Calculated properties

HSE06 gives NiTaZn (P63/mmc, hexagonal) a D(E) averaged from about 0.2 eV below to about 0.2 eV above E_F of 0.400 states/eV per atom.
r2SCAN+SOC gives AsP2Sc4Te (Cmmm, orthorhombic) a D(E) averaged from about 0.2 eV below to about 0.2 eV above E_F of 0.258 states/eV per atom.
BEEF-vdW predicts that V3Sn (P4/mmm) has a D(E) averaged from about 0.2 eV below to about 0.2 eV above E_F of 0.943 states/eV per atom and an average Fermi velocity of 2.213 10⁵ m/s.
MS0 gives CaCuSb (P63/mmc, hexagonal) a D(E) averaged from about 0.2 eV below to about 0.2 eV above E_F of 0.174 states/eV per atom.
HSE06 predicts that Hf3TiIn (Imm2) (+2% uniaxial strain along [100]) has a D(E) averaged from about 0.2 eV below to about 0.2 eV above E_F of 0.583 states/eV per atom, a strain-induced change in total energy of 2.430 meV per atom and a uniaxial stress (+ tensile, − compressive) of 1.794 GPa.
WC predicts that AgYAl (P63/mmc) has a D(E) averaged from about 0.2 eV below to about 0.2 eV above E_F of 0.628 states/eV per atom.
BEEF-vdW gives PtSrZn2 (R-3m, rhombohedral) a D(E) averaged from about 0.2 eV below to about 0.2 eV above E_F of 0.472 states/eV per atom and an average Fermi velocity of 6.165 10⁵ m/s.
TASK predicts that rock-salt vanadium carbide (Fm-3m, cubic) (under +3.38% shear between [110] and [001]) has a D(E) averaged from about 0.2 eV below to about 0.2 eV above E_F of 0.504 states/eV per atom and an average Fermi velocity of 5.191 10⁵ m/s.
WC predicts that Cd2Zn3 (P-3m1) has a D(E) averaged from about 0.2 eV below to about 0.2 eV above E_F of 0.234 states/eV per atom.
PBEsol predicts that PRhZr2 (Amm2, orthorhombic) has a D(E) averaged from about 0.2 eV below to about 0.2 eV above E_F of 0.764 states/eV per atom, an average Fermi velocity of 3.292 10⁵ m/s, a Hill shear modulus of 62.08 GPa, a polycrystalline Young's modulus (Hill) of 165.8 GPa, an isotropically averaged Drude plasma energy of 3.854 eV and a ⟨ρλ⟩ (orientational average) of 12.38 10⁻¹⁶ Ω m².
LDA predicts that CuZnZr4 (P4/mmm, tetragonal) has a D(E) averaged from about 0.2 eV below to about 0.2 eV above E_F of 0.945 states/eV per atom.
HSE06 predicts that Cu3Ge (P63/mmc) has a D(E) averaged from about 0.2 eV below to about 0.2 eV above E_F of 0.233 states/eV per atom.
rMS-RPBEl gives NiSiTi (P4/nmm, tetragonal) a D(E) averaged from about 0.2 eV below to about 0.2 eV above E_F of 0.538 states/eV per atom.
HSE06 gives AuBiPb (P3m1, trigonal) (in the unit cell of AuSnBi) a D(E) averaged from about 0.2 eV below to about 0.2 eV above E_F of 0.431 states/eV per atom and an average Fermi velocity of 11.08 10⁵ m/s.
WC predicts that Cu5Ge (R32) has a D(E) averaged from about 0.2 eV below to about 0.2 eV above E_F of 0.281 states/eV per atom.
LDA gives ZrS (P4/nmm) (+2% biaxial strain in the (001) plane, other dimensions held) (remark: doubtful) a D(E) averaged from about 0.2 eV below to about 0.2 eV above E_F of 0.648 states/eV per atom and an average Fermi velocity of 5.482 10⁵ m/s.
HSE06 predicts that MoSn2 (I4/mcm, tetragonal) has a D(E) averaged from about 0.2 eV below to about 0.2 eV above E_F of 0.264 states/eV per atom, a Hill shear modulus of 95.42 GPa, a polycrystalline Young's modulus (Hill) of 231.6 GPa, a C11 of 264.1 GPa, a C12 of 58.28 GPa and a C13 of 70.24 GPa.
r2SCAN gives MoNiSn (P63/mmc, hexagonal) (in the unit cell of NbNiSn) a D(E) averaged from about 0.2 eV below to about 0.2 eV above E_F of 0.561 states/eV per atom, a spin polarization ratio near the Fermi energy of 5.17 %, a largest local magnetic moment (spin contribution) of 1.096 μ_B, an isotropically averaged Drude plasma energy of 3.376 eV, a ħω_p,ab of 3.234 eV and a Drude ħω_p (c-axis component) of 3.644 eV.
optB88-vdW gives Au2BaSn2 (I4/mmm, tetragonal) (under +3% shear between [110] and [001]) a D(E) averaged from about 0.2 eV below to about 0.2 eV above E_F of 0.483 states/eV per atom, a strain-induced change in total energy of 1.747 meV per atom and a shear stress σ_s of 0.712 GPa.
HSE06 gives Sn3Ge5 (Amm2) a D(E) averaged from about 0.2 eV below to about 0.2 eV above E_F of 0.027 states/eV per atom.
PBEsol predicts that Fe5SiAs (P4/mmm) (-3% biaxial strain in the (001) plane, other dimensions held) has a D(E) averaged from about 0.2 eV below to about 0.2 eV above E_F of 1.203 states/eV per atom, a spin polarization ratio near the Fermi energy of -49.57 %, a largest local magnetic moment (spin contribution) of 2.134 μ_B, a strain-induced change in total energy of 29.70 meV per atom and a direction-averaged in-plane stress σ_ip (positive for tension) of -13.87 GPa.
HSE06 predicts that NiPTi (P-6m2, hexagonal) has a D(E) averaged from about 0.2 eV below to about 0.2 eV above E_F of 0.532 states/eV per atom and an average Fermi velocity of 3.842 10⁵ m/s.
HSE06 predicts that Pd2Ta5 (I4/mmm, tetragonal) (+1.6% biaxial strain parallel to (001)) has a D(E) averaged from about 0.2 eV below to about 0.2 eV above E_F of 0.718 states/eV per atom, a strain-induced change in total energy of 8.223 meV per atom and a direction-averaged in-plane stress σ_ip (positive for tension) of 4.402 GPa.
HSE06 gives Rh2RuTa (P4/mmm, tetragonal) a D(E) averaged from about 0.2 eV below to about 0.2 eV above E_F of 0.478 states/eV per atom and an average Fermi velocity of 6.459 10⁵ m/s.
rSCAN gives AlMo2Rh (Pmmm, orthorhombic) a D(E) averaged from about 0.2 eV below to about 0.2 eV above E_F of 0.544 states/eV per atom and an average Fermi velocity of 4.546 10⁵ m/s.
PBEsol predicts that AsNbS (Immm, orthorhombic) (-3% [001] uniaxial strain) has a D(E) averaged from about 0.2 eV below to about 0.2 eV above E_F of 0.725 states/eV per atom, a strain-induced change in total energy of 7.583 meV per atom and a uniaxial stress (+ tensile, − compressive) of -4.712 GPa.
optB88-vdW gives NbPt3 (P4/mmm) (on the lattice of MoPt3) a D(E) averaged from about 0.2 eV below to about 0.2 eV above E_F of 0.805 states/eV per atom and an average Fermi velocity of 5.467 10⁵ m/s.
r2SCAN gives ZrTi5Ga2N2 (Amm2) a D(E) averaged from about 0.2 eV below to about 0.2 eV above E_F of 0.548 states/eV per atom.
PBEsol+SOC gives Ag3Ni5 (Cmmm, orthorhombic) (in the unit cell of Pd5Ag3) (remark: doubtful) a D(E) averaged from about 0.2 eV below to about 0.2 eV above E_F of 1.718 states/eV per atom.
r2SCAN gives Mg2Te3Zn (P-3m1, trigonal) a D(E) averaged from about 0.2 eV below to about 0.2 eV above E_F of 0.125 states/eV per atom.
AM05 predicts that NbTaZr (I4mm, tetragonal) has a D(E) averaged from about 0.2 eV below to about 0.2 eV above E_F of 1.419 states/eV per atom and an average Fermi velocity of 3.508 10⁵ m/s.
PBEsol+SOC predicts that Hf4PtPd (P4/mmm) has a D(E) averaged from about 0.2 eV below to about 0.2 eV above E_F of 0.582 states/eV per atom.